First-principles data

With r2SCAN, we obtain for the (001) surface of GaP (gallium(III) phosphide) (space group P42/mnm) (5.8 Å thick) a γ_surf of 0.9 J/m2. Measurements on GaP (zinc-blende, F-43m) find a surface energy of 1.9 J/m² ((110) face). With SOGGA, we obtain for the (001) surface of Pd4Ag5 (space group I4/mmm) (6.0 Å film) (remark: doubtful: it includes the strain energy of another functional's geometry) a γ_surf of 1.6 J/m2. Calculations on CuBa2N2 (100) (space group I4/mmm) (8.0 Å thick) with HSE06 (remark: doubtful: it includes the strain energy of another functional's geometry) yield a γ_surf of 0.7 J/m2. With MEAM (force field), we obtain for the (110) surface of Pt (platinum) (space group I4/mmm) (21.3 Å thick) a γ_surf of 1.1 J/m2. Experimentally, Pt (phase not stated) has a mean surface energy of 2.28 J/m² (at melting point). Calculations on ThCr2Si2-type Rh2SrAs2 (101) (11.4 Å thick) with r2SCAN+SOC (remark: doubtful: it includes the strain energy of another functional's geometry) yield a γ_surf of 0.9 J/m2. With HSE06, we obtain for TiBaH4 (11-20) (space group R-3m) (3.4 Å thick) (remark: doubtful: it includes the strain energy of another functional's geometry) a γ_surf of 0.2 J/m2. With r2SCAN+rVV10+SOC, we obtain for the (110) surface of ZrAuZn2 (space group F-43m) (11.4 Å film) a γ_surf of 1.5 J/m2. With PET-OMAD-S (machine-learned potential), we obtain for the (110) surface of ZrAgAl (space group Cmcm) (9.1 Å film) a γ_surf of 1.7 J/m2.